Simulation summary

transition-state theory on rev-vdW-DF2//r2SCAN+rVV10 gives the reaction Si2H6(g) → Si2H5* + H* (dissociative adsorption) at two neighbouring rebonded atoms at a step's foot (bare Si and bare Si) on stepped Si(001)-(2×1) with rebonded SB steps, H-terminated except at the reaction site (4.73 nm² surface cell) (remark: r2SCAN+rVV10 missed its lab check on barriers) a log rate (base 10, s⁻¹ per free site) with the gas at 1 Torr as the initial state, at 1000 °C of 4.6.
transition-state theory on RPBE//r2SCAN+rVV10 predicts that the etch step (*O)2SiF2 + HF(g) → (*O)SiF3 + *OH (HF breaking the Si-O back bond) on α-quartz SiO2(0001) with 9.7 F per nm² (1.44 nm² cell) (remark: r2SCAN+rVV10 missed its lab check on barriers) has a log10 of the rate of passage through the TS in s⁻¹ per free site from the gas-phase reactant at 1 Torr and 25 °C of -18.4, a log10 of the rate of passage through the TS in s⁻¹ per free site from the gas-phase reactant at 1 Torr and 250 °C of -9.4 and a log10 of the rate of passage through the TS in s⁻¹ per free site from the gas-phase reactant at 1 Torr and 600 °C of -4.6.